NiCu4 (No. 87), biaxially strained by -2.4% in the (001) plane | HSE03 | calculated Eg 0.00 eV; vs measured: unstrained Cu0.8Ni0.2 (alloy): band gap 0 eV (metallic, no gap)
TaNi6Sn (P4/mmm), -1% biaxial strain in the (110) plane | r²SCAN | softest optical mode frequency at q = 0 (negative if unstable) 120.4 cm⁻¹
wurtzite InSb (No. 186), biaxially strained by -3% in the (0001) plane | r²SCAN | strain energy Es 20.31 meV per atom | average of the two in-plane principal stresses (tension taken as positive) -3.223 GPa
ordered Sr0.5Ca0.5I1.5Br0.5 (No. 12) | HSE06+D3 | V/N 43.0 Å^3/atom